First-principles data

Q: What does rev-vdW-DF2 give for Cd2PtAg (space group P4/mmm)?
A: The DOS within ~0.2 eV of EF is 0.337 states/eV per atom.

Task: estimate the PBEsol result for Cu3Au-type MnNi3 (+1.6% biaxial strain in the (001) plane, other dimensions held).
Answer: DOS within ~0.2 eV of EF 1.105 states/eV per atom, mean Fermi velocity ⟨vF⟩ 2.450 10⁵ m/s, degree of spin polarisation around EF 10.48 %, largest local magnetic moment (spin contribution) 3.147 μB, strain energy 7.221 meV atom⁻¹ and average in-plane stress (tensile positive) 6.546 GPa
Measurements on unstrained MnNi3 (Cu3Au type, ordered, Pm-3m) find an ordered moment of 3.18 μB (for Mn, 298 K, neutron diffraction).

Task: estimate the PBEsol result for Y2VPt3 (space group R-3m).
Answer: DOS within ~0.2 eV of EF 0.988 states/eV per atom, degree of spin polarisation around EF 15.75 %, G_Hill 72.03 GPa, Young's modulus (Voigt–Reuss–Hill average) 188.5 GPa, C11 285.2 GPa and C12 95.16 GPa

Task: estimate the PBEsol result for RuNiSi2 (space group Cm).
Answer: DOS within ~0.2 eV of EF 0.298 states/eV per atom, mean Fermi velocity ⟨vF⟩ 3.289 10⁵ m/s, G_Hill 103.7 GPa, Young's modulus (Voigt–Reuss–Hill average) 270.0 GPa, free-carrier plasma energy averaged over all directions 2.878 eV and product of resistivity and electron mean free path, averaged over directions 24.22 10⁻¹⁶ Ω m²

Q: What does LDA give for Sr4Zn (space group Pm-3m) (on the lattice of Sr4Ag) (remark: doubtful)?
A: The DOS within ~0.2 eV of EF is 1.488 states/eV per atom.

Task: estimate the r²SCAN result for Mo3AlGa2Sb3 (space group Fmm2).
Answer: DOS within ~0.2 eV of EF 0.104 states/eV per atom

Task: estimate the PBEsol result for ordered EuCuSi0.5Ge0.5 (space group P-6m2).
Answer: DOS within ~0.2 eV of EF 2.136 states/eV per atom, degree of spin polarisation around EF 71.84 %, G_Hill 38.33 GPa, Young's modulus (Voigt–Reuss–Hill average) 97.59 GPa, C11 149.1 GPa and C12 58.62 GPa

Q: What does r2SCAN+D3(BJ)-ATM give for Zn2Al (space group Cmmm)?
A: The DOS within ~0.2 eV of EF is 0.270 states/eV per atom.

Task: estimate the PBEsol result for VTiCN (space group I41md).
Answer: DOS within ~0.2 eV of EF 0.495 states/eV per atom, G_Hill 209.8 GPa, Young's modulus (Voigt–Reuss–Hill average) 511.6 GPa, C11 663.9 GPa, C12 133.6 GPa and C13 133.9 GPa

Task: estimate the r²SCAN result for NbVWSi6 (space group Fmm2).
Answer: DOS within ~0.2 eV of EF 0.300 states/eV per atom

Q: What does HISS give for MgScCu4 (space group F-43m) (on the lattice of MgYCu4)?
A: The DOS within ~0.2 eV of EF is 0.410 states/eV per atom.

Q: What does PBEsol give for Mo2RhAg (space group Pmmm)?
A: The DOS within ~0.2 eV of EF is 0.779 states/eV per atom, the mean Fermi velocity ⟨vF⟩ is 3.960 10⁵ m/s, the G_Hill is 110.7 GPa, the Young's modulus (Voigt–Reuss–Hill average) is 287.4 GPa, the ν (Hill average) is 0.297 and the isotropic aggregate VP is 5.862 km s⁻¹.

Q: What does HSE06 give for RuB2-type osmium diboride (-2% biaxial strain in the (001) plane)?
A: The DOS within ~0.2 eV of EF is 0.132 states/eV per atom, the strain energy is 17.63 meV atom⁻¹ and the average in-plane stress (tensile positive) is -16.26 GPa.

Task: estimate the r²SCAN result for Mo2PtCo (space group Pmm2).
Answer: DOS within ~0.2 eV of EF 0.589 states/eV per atom and mean Fermi velocity ⟨vF⟩ 4.744 10⁵ m/s

Q: What does r2SCAN+SOC give for Hf2NbC3 (space group P-3m1)?
A: The DOS within ~0.2 eV of EF is 0.248 states/eV per atom.

Q: What does r2SCAN+rVV10+SOC give for Cr2Pd (space group P4/nmm) (at 2 GPa)?
A: The DOS within ~0.2 eV of EF is 0.897 states/eV per atom.

Task: estimate the rVV10 result for Ge2SSe2Te (space group P3m1) (on the lattice of Pt2SSe2Te).
Answer: DOS within ~0.2 eV of EF 0.660 states/eV per atom

Task: estimate the r²SCAN result for Ga3BP3Sb (space group P3m1).
Answer: DOS within ~0.2 eV of EF 0.135 states/eV per atom

Task: estimate the r2SCAN+D4 result for LaAgSi (space group I-4m2).
Answer: DOS within ~0.2 eV of EF 0.661 states/eV per atom

Task: estimate the PBEsol+SOC result for LaAuZn2Si (space group Imm2) (on the lattice of LaAuZn2Ge).
Answer: DOS within ~0.2 eV of EF 0.368 states/eV per atom

Task: estimate the r²SCAN result for Ti3Mo2 (space group R-3m).
Answer: DOS within ~0.2 eV of EF 1.178 states/eV per atom

Q: What does LDA give for ZrRuFeSn (space group F-43m) (+1.6% uniaxial strain along [110])?
A: The DOS within ~0.2 eV of EF is 0.173 states/eV per atom, the mean Fermi velocity ⟨vF⟩ is 2.147 10⁵ m/s, the strain energy is 3.161 meV atom⁻¹ and the longitudinal stress in uniaxial tension (+) or compression (−) is 4.169 GPa.

Q: What does MS2 give for AlB2-type NbB2 (space group P6/mmm) (+1.6% biaxial strain in the (10-10) plane)?
A: The DOS within ~0.2 eV of EF is 0.362 states/eV per atom, the mean Fermi velocity ⟨vF⟩ is 8.123 10⁵ m/s, the strain energy is 9.169 meV atom⁻¹ and the average in-plane stress (tensile positive) is 9.791 GPa.

Q: What does r²SCAN give for SrPdP (space group I41md) (-0.5% uniaxial strain along [100])?
A: The DOS within ~0.2 eV of EF is 0.419 states/eV per atom, the strain energy is 0.170 meV atom⁻¹ and the longitudinal stress in uniaxial tension (+) or compression (−) is -0.466 GPa.